* CuPt2Ta in Pmmn: r²SCAN minimum Ta–Pt interatomic distance 2.66 Å, minimum Pt–Cu interatomic distance 2.71 Å
* InSnTe in R-3m: r2SCAN+rVV10 band gap pressure coefficient 31.4 meV/GPa, calculated band gap volume deformation potential -0.82 eV, calculated a_V (lowest direct gap) -0.82 eV, bulk modulus B 26.1 GPa
* FeYZr2 in Immm: r²SCAN V_zz at the Y nucleus 6.12 ×10²¹ V/m², Y quadrupolar asymmetry parameter η_Q 0.91, V_zz at the Zr nucleus 7.11 ×10²¹ V/m², Zr quadrupolar asymmetry parameter η_Q 0.65, magnitude of C_Q(Zr) 30.3 MHz, highest-frequency Zr NQR line 8.49 MHz
* CoIr4V5 in P4/mmm: r²SCAN Re ε_r at 633 nm wavelength 8.9, imaginary part of the dielectric function at 633 nm 33
* CoFePd4 in C2/m: r²SCAN volume magnetization μ_0M 0.91 T, spin polarization at the Fermi level -48 %
* InS2Sc in R-3m: r²SCAN electron effective mass 0.86 mₑ
* GaPd2Zr in P63/mmc: r²SCAN minimum Pd–Ga interatomic distance 2.59 Å, minimum Pd–Zr interatomic distance 2.85 Å
* O14P4PbPdSi in P21/m: r²SCAN convex hull distance ΔE_hull 0.0 meV/atom, cohesive energy 5.29 eV/atom, ρ_calc 4.56 g/cm^3, formation energy with SOC -2.183 eV/atom